Simulation summary

## trigonal Ba6N3Br2Cl in P-3m1
r²SCAN+rVV10 results
Cl quadrupolar coupling magnitude: 2.07 MHz
maximum chlorine nuclear quadrupole resonance (NQR) frequency: 1.03 MHz

## CuAuGa2S4 in I-4
r2SCAN results
S quadrupolar coupling magnitude: 10.4 MHz
maximum sulfur nuclear quadrupole resonance (NQR) frequency: 5.90 MHz

## hexagonal Y2SnN in P6_3/mmc
r2SCAN results
N quadrupolar coupling magnitude: 0.097 MHz
maximum nitrogen nuclear quadrupole resonance (NQR) frequency: 0.073 MHz

## CsK2Na3I6 in C2/m
r²SCAN+rVV10 results
K quadrupolar coupling magnitude: 1.01 MHz
maximum potassium nuclear quadrupole resonance (NQR) frequency: 0.514 MHz

## monoclinic La8PdAl2 in C2/m
r2SCAN results
Al quadrupolar coupling magnitude: 4.39 MHz
maximum aluminum nuclear quadrupole resonance (NQR) frequency: 1.25 MHz

## tetragonal Cs2KCd2Cl7 in I4/mmm
r²SCAN+rVV10 results
K quadrupolar coupling magnitude: 0.277 MHz
maximum potassium nuclear quadrupole resonance (NQR) frequency: 0.139 MHz
EFG tensor eigenvalue Vzz for Cd: -2.66 ×10²¹ V/m²
(Vxx − Vyy)/Vzz at the Cd site: 0.00

## tetragonal Nb2MoRu5B2 in P4/mbm
r2SCAN results
Mo quadrupolar coupling magnitude: 3.75 MHz
maximum molybdenum nuclear quadrupole resonance (NQR) frequency: 1.13 MHz
EFG tensor eigenvalue Vzz for B: 0.13 ×10²¹ V/m²
(Vxx − Vyy)/Vzz at the B site: 0.55
B quadrupolar coupling magnitude: 0.126 MHz
maximum boron nuclear quadrupole resonance (NQR) frequency: 0.066 MHz

## orthorhombic La3Pd2Zn2Si4 in Immm
r2SCAN results
Zn quadrupolar coupling magnitude: 9.09 MHz
maximum zinc nuclear quadrupole resonance (NQR) frequency: 2.68 MHz

## hexagonal La3CuAl3Sn2 in P-62m
r2SCAN results
Cu quadrupolar coupling magnitude: 5.38 MHz
maximum copper nuclear quadrupole resonance (NQR) frequency: 2.69 MHz
EFG tensor eigenvalue Vzz for Al: 1.35 ×10²¹ V/m²
(Vxx − Vyy)/Vzz at the Al site: 0.22
Al quadrupolar coupling magnitude: 4.78 MHz
maximum aluminum nuclear quadrupole resonance (NQR) frequency: 1.42 MHz

## trigonal ScNi2In2 in P-3m1
r2SCAN results
In quadrupolar coupling magnitude: 227 MHz
maximum indium nuclear quadrupole resonance (NQR) frequency: 37.8 MHz

## orthorhombic MoCrNi6 in Fmmm
r2SCAN results
Cr quadrupolar coupling magnitude: 3.01 MHz
maximum chromium nuclear quadrupole resonance (NQR) frequency: 1.54 MHz

## orthorhombic BaSrAuN in Cmcm
r²SCAN+rVV10 results
Sr quadrupolar coupling magnitude: 74.2 MHz
maximum strontium nuclear quadrupole resonance (NQR) frequency: 12.4 MHz
EFG tensor eigenvalue Vzz for N: 0.45 ×10²¹ V/m²
(Vxx − Vyy)/Vzz at the N site: 0.71
N quadrupolar coupling magnitude: 0.224 MHz
maximum nitrogen nuclear quadrupole resonance (NQR) frequency: 0.208 MHz

## tetragonal ZrV2Mn3 in P4/mmm
r2SCAN results
V quadrupolar coupling magnitude: 1.08 MHz
maximum vanadium nuclear quadrupole resonance (NQR) frequency: 0.232 MHz

## orthorhombic MgZn4Al in Immm
r2SCAN results
Zn quadrupolar coupling magnitude: 14.0 MHz
maximum zinc nuclear quadrupole resonance (NQR) frequency: 4.19 MHz
EFG tensor eigenvalue Vzz for Al: -1.09 ×10²¹ V/m²
(Vxx − Vyy)/Vzz at the Al site: 0.80
Al quadrupolar coupling magnitude: 3.88 MHz
maximum aluminum nuclear quadrupole resonance (NQR) frequency: 1.06 MHz

## monoclinic CsS2AtO8 in C2/m
r2SCAN results
S quadrupolar coupling magnitude: 8.88 MHz
maximum sulfur nuclear quadrupole resonance (NQR) frequency: 4.57 MHz
EFG tensor eigenvalue Vzz for At: -489 ×10²¹ V/m²
(Vxx − Vyy)/Vzz at the At site: 0.07

## CrAlB4 in Immm
r2SCAN results
Al quadrupolar coupling magnitude: 1.82 MHz
maximum aluminum nuclear quadrupole resonance (NQR) frequency: 0.547 MHz
EFG tensor eigenvalue Vzz for B: 1.01 ×10²¹ V/m²
(Vxx − Vyy)/Vzz at the B site: 0.06
B quadrupolar coupling magnitude: 0.992 MHz
maximum boron nuclear quadrupole resonance (NQR) frequency: 0.496 MHz

## CsInO2 in Pna21
r2SCAN results
In quadrupolar coupling magnitude: 74.9 MHz
maximum indium nuclear quadrupole resonance (NQR) frequency: 12.5 MHz

## tetragonal Li2CaSiSe4 in I-42m
r2SCAN results
Ca quadrupolar coupling magnitude: 0.901 MHz
maximum calcium nuclear quadrupole resonance (NQR) frequency: 0.193 MHz
EFG tensor eigenvalue Vzz for Si: 0.33 ×10²¹ V/m²
(Vxx − Vyy)/Vzz at the Si site: 0.00
EFG tensor eigenvalue Vzz for Se: 26.0 ×10²¹ V/m²
(Vxx − Vyy)/Vzz at the Se site: 0.30

## orthorhombic MnAu8In2 in Immm
r2SCAN results
In quadrupolar coupling magnitude: 118 MHz
maximum indium nuclear quadrupole resonance (NQR) frequency: 19.6 MHz

## tetragonal MgCr2Ir3 in P4/mmm
r2SCAN results
Cr quadrupolar coupling magnitude: 5.49 MHz
maximum chromium nuclear quadrupole resonance (NQR) frequency: 2.75 MHz

## tetragonal Ni2PdCu in P4/mmm
r2SCAN results
Pd quadrupolar coupling magnitude: 19.4 MHz
maximum palladium nuclear quadrupole resonance (NQR) frequency: 5.83 MHz
EFG tensor eigenvalue Vzz for Cu: 1.35 ×10²¹ V/m²
(Vxx − Vyy)/Vzz at the Cu site: 0.00
Cu quadrupolar coupling magnitude: 7.16 MHz
maximum copper nuclear quadrupole resonance (NQR) frequency: 3.58 MHz

## RbCu2MoBr8 in P-1
r²SCAN+U+rVV10 results
Cu quadrupolar coupling magnitude: 66.8 MHz
maximum copper nuclear quadrupole resonance (NQR) frequency: 33.5 MHz
EFG tensor eigenvalue Vzz for Mo: 0.99 ×10²¹ V/m²
(Vxx − Vyy)/Vzz at the Mo site: 0.61
Mo quadrupolar coupling magnitude: 0.524 MHz
maximum molybdenum nuclear quadrupole resonance (NQR) frequency: 0.148 MHz

## hexagonal CaLaPt4Sn2 in P-6m2
r2SCAN results
La quadrupolar coupling magnitude: 41.1 MHz
maximum lanthanum nuclear quadrupole resonance (NQR) frequency: 8.81 MHz
EFG tensor eigenvalue Vzz for Sn: 15.5 ×10²¹ V/m²
(Vxx − Vyy)/Vzz at the Sn site: 0.00

## Rb2NaTiOF5 in I4mm
r2SCAN results
Na quadrupolar coupling magnitude: 1.23 MHz
maximum sodium nuclear quadrupole resonance (NQR) frequency: 0.617 MHz
EFG tensor eigenvalue Vzz for Ti: -7.05 ×10²¹ V/m²
(Vxx − Vyy)/Vzz at the Ti site: 0.00
Ti quadrupolar coupling magnitude: 42.1 MHz
maximum titanium nuclear quadrupole resonance (NQR) frequency: 9.02 MHz

## NdNiO2 in P4/mmm
r²SCAN+U results
O quadrupolar coupling magnitude: 2.19 MHz
maximum oxygen nuclear quadrupole resonance (NQR) frequency: 0.639 MHz

## Ta14NbAl in Cmmm
r2SCAN results
Al quadrupolar coupling magnitude: 0.798 MHz
maximum aluminum nuclear quadrupole resonance (NQR) frequency: 0.237 MHz

## cubic Ta3Ni2Si in Fd-3m
r2SCAN results
Ni quadrupolar coupling magnitude: 3.32 MHz
maximum nickel nuclear quadrupole resonance (NQR) frequency: 1.66 MHz
EFG tensor eigenvalue Vzz for Si: 0.62 ×10²¹ V/m²
(Vxx − Vyy)/Vzz at the Si site: 0.00

## hexagonal Hf3NiRhPdAl3 in P-6
r2SCAN results
Pd quadrupolar coupling magnitude: 240 MHz
maximum palladium nuclear quadrupole resonance (NQR) frequency: 71.9 MHz
EFG tensor eigenvalue Vzz for Al: 1.01 ×10²¹ V/m²
(Vxx − Vyy)/Vzz at the Al site: 0.66
Al quadrupolar coupling magnitude: 3.56 MHz
maximum aluminum nuclear quadrupole resonance (NQR) frequency: 0.998 MHz

## rhombohedral Mg2Ta2Ir3 in R-3m
r2SCAN results
Ta quadrupolar coupling magnitude: 2034 MHz
maximum tantalum nuclear quadrupole resonance (NQR) frequency: 436 MHz

## orthorhombic Sc2Mn3Co in Cmcm
r2SCAN results
Co quadrupolar coupling magnitude: 29.3 MHz
maximum cobalt nuclear quadrupole resonance (NQR) frequency: 5.67 MHz

## K2MgHf2Se6 in C2/m
r²SCAN+rVV10 results
Mg quadrupolar coupling magnitude: 0.657 MHz
maximum magnesium nuclear quadrupole resonance (NQR) frequency: 0.193 MHz
EFG tensor eigenvalue Vzz for Hf: -1.93 ×10²¹ V/m²
(Vxx − Vyy)/Vzz at the Hf site: 0.39
Hf quadrupolar coupling magnitude: 157 MHz
maximum hafnium nuclear quadrupole resonance (NQR) frequency: 33.2 MHz

## rhombohedral ZrTiCN in R3m
r2SCAN results
N quadrupolar coupling magnitude: 0.148 MHz
maximum nitrogen nuclear quadrupole resonance (NQR) frequency: 0.111 MHz